## gaseous ZnEtI, name: ethyliodozinc
PBE0-D3(BJ)//ωB97X-D3(BJ) results
remark: an electronic state is unsure
vertical ionization energy: 9.26 eV

## gaseous C2H4, name: ethylene
B2GP-PLYP-D3(BJ)//ωB97X-D3(BJ) results
vertical ionization energy: 10.54 eV
adiabatic ionization energy: 10.28 eV

## gaseous B(vinyl), name: vinylboron
PBE0-D3(BJ)//ωB97X-D3(BJ) results
remark: not checked against measurements
vertical ionization energy: 8.39 eV
adiabatic ionization energy: 8.27 eV
vertical electron affinity: 0.45 eV
adiabatic electron affinity: 0.82 eV
anion vertical detachment energy: 0.98 eV

## gaseous B(NMe2), name: (dimethylamido)boron
ωB97M-V//ωB97X-D3(BJ) results
vertical ionization energy: 8.56 eV

## gaseous BBr2(SH), name: dibromo(sulfanyl)borane
ωB97M-V//ωB97X-D3(BJ) results
remark: not checked against measurements
vertical ionization energy: 10.39 eV
adiabatic ionization energy: 10.06 eV
adiabatic electron affinity: 0.44 eV
anion vertical detachment energy: 1.76 eV

## gaseous PdO(OH), name: hydroxooxopalladium
PBE0-D3(BJ)//ωB97X-D3(BJ) results
remark: not checked against measurements
vertical ionization energy: 10.05 eV
adiabatic ionization energy: 9.99 eV
vertical electron affinity: 2.52 eV
adiabatic electron affinity: 2.59 eV
anion vertical detachment energy: 2.67 eV

## gaseous Ta(NEtMe), name: (ethylmethylamido)tantalum
B2GP-PLYP-D3(BJ)//ωB97X-D3(BJ) results
remark: not checked against measurements; spin-contaminated; not a one-electron transition, so may not be a spectrum's first strong band
vertical ionization energy: 6.50 eV

## gaseous VF4, name: vanadium tetrafluoride
CCSD(T)//ωB97X-D3(BJ) results
remark: not checked against measurements; a large triples correction; a structure keeps a stray imaginary mode
vertical ionization energy: 10.71 eV
adiabatic ionization energy: 10.40 eV
vertical electron affinity: 2.30 eV
adiabatic electron affinity: 3.15 eV